CsSnFBr2 [P21/m], (010) surface, 6.6 Å film by DFT-HSE06 (remark: doubtful: the cells may differ in a second way, such as a distortion that only some of them made, so their differences needn't come from the stated change) → computed band-gap energy 4.25 eV
monoclinic Li2TeS3 (001) surface [P21/c, monoclinic], film thickness 7.7 Å by N12-SX → IP 5.95 eV
hexagonal YRu6As4 [P-6m2, hexagonal] by DFT-r2SCAN → a 7.127 Å, unit-cell parameter c 3.830 Å
trigonal FrK2H3 [P-3m1, trigonal] by DFT-PBEsol → Debye temperature from elastic constants 189.0 K
tetragonal K2HgGeSe4 [I-42m, tetragonal] by DFT-HSE06 → a 8.122 Å, unit-cell parameter c 6.930 Å, D_calc 4.848 g/cm³, mean nearest-neighbour (NN) spacing 2.673 Å, minimum interatomic distance 2.379 Å
tetragonal Zr2Rh2Ag (100) surface [P4/mbm, tetragonal], film thickness 7.5 Å by DFT-PBEsol → workfunction 3.70 eV
chalcopyrite CuBSe2 [I-42d] by DFT-PBEsol → formation energy -0.13 eV/atom
tetragonal ScHf2Pt9 [P4/mmm, tetragonal], neutral Hf vacancy defect (Vac_Hf), 24-atom supercell, referenced to the pure elements by SOGGA (remark: doubtful: it includes the strain energy of another functional's geometry) → ΔE_f 6.25 eV
tetragonal SnO, substitutional Tl on the Sn site (Tl_Sn), doped with 25% thallium by DFT-HSE06 → electronic DOS in a window of about ±0.4 eV centered on the Fermi energy 0.132 states/eV per atom
TaV3CrRh [Pm] by PET-OMat-S (machine-learned potential) → energy relative to the composition-weighted average of V4CrRh and Ta4CrRh in their Cmmm forms 26.43 meV atom⁻¹
hexagonal Sr3IrN3 [P63/m, hexagonal] by DFT-r2SCAN → formation energy -0.66 eV/atom
tetragonal KNa2VSe4 [I-42m, tetragonal] by DFT-PBEsol → harmonic mean of the directional hole effective masses 0.886 m_e
hexagonal Hf3IrAl3Si2 (10-10) surface [P-62m, hexagonal], film thickness 22.7 Å by DFT-r2SCAN → electronic DOS in a window of about ±0.2 eV centered on the Fermi energy 0.525 states/eV per atom
tetragonal HfMoN [P4/nmm, tetragonal], substitutional Se on the N site (Se_N), 1 out of 8 by optB88-vdW (remark: doubtful: it includes the strain energy of another functional's geometry) → energy of substitution 5.25 eV
spinel ZnGa2O4, substitutional Nb on the Zn site (Nb_Zn), 1 out of 4 by r²SCAN+rVV10 (remark: doubtful: the moment doesn't fit the electron count, so bands are partly filled on this k-mesh) → M_tot per cell 2.116 μ_B, largest atomic spin magnetic moment 1.125 μ_B
baddeleyite-type TiO2, substitutional Cu on the Ti site (Cu_Ti), 1 out of 8 by BLYP (remark: doubtful: it includes the strain energy of another functional's geometry) → energy of substitution 9.76 eV